First-principles data

We ran rev-vdW-DF2 on the reaction CHCCHC* → CCHCC* + H* on Ir(211) (remark: this method missed its lab check) and found that its forward activation barrier from the adsorbed reactant is 1.07 eV.

When the reaction Hf(MeCp)2Me(OMe) → Hf(MeCp)2(OMe)* + Me* (opening one of the surface's Si-O bonds; Hf(MeCp)2Me(OMe) = methoxo(methyl)bis(methylcyclopentadienyl)hafnium) on amorphous SiO2 functionalized with 4.1 Si-CH3 groups per square nanometer (simulation cell cross-section 1.45 nm²) is calculated with optB88-vdW//r2SCAN+rVV10 (remark: r2SCAN+rVV10 missed its lab check on barriers; a lower path may exist; may include the release of crowding strain; one patch of a glass that a learned potential made; the slab may have a lower form), the activation barrier from the adsorbed state is 2.06 eV and the apparent activation energy relative to the separated reactants is 1.09 eV.

When an O atom (bonded to 4 In at 2.17 to 2.28 Å) in amorphous ternary oxide containing indium and zinc in a mole ratio of 5 to 1 (pristine, quenched model 1) is calculated with LAK on r2SCAN geometries (remark: such values missed their lab check; a learned potential made the glass), the ¹⁷O quadrupolar coupling constant C_Q is 2.74 MHz.

When the transition state for gas-phase ligand exchange between SiBr4 and Si2H6 to give SiHBr3 and SiH3SiH2Br (on the singlet potential energy surface) is calculated with ωB97X-D3(BJ), the imaginary-mode wavenumber (magnitude) is 240 1/cm, the Si-Si bond length, additional bond between the reaction partners is 3.03 angstrom, the MBO of the additional inter-reactant Si–Si bond is 0.13 and the sum of Hirshfeld charges on the atoms of the first reactant is -0.01 e.